With PBEsol on HSE06 geometries, we obtain for a Zn substitutional on Sn in rutile tin dioxide (charge -1, spin 1/2, about Cs symmetry, nucleus: Sn with 6 O at 2.06 to 2.07 Å, 3.72 Å from the atom with the most spin) (remark: the isotropic part lacks core polarization) an isotropic component of the tin-119 hyperfine tensor of 18.4 MHz and a ¹¹⁹Sn dipolar hyperfine coupling T (A∥ = a<sub>iso</sub> + 2T) of -0.28 MHz.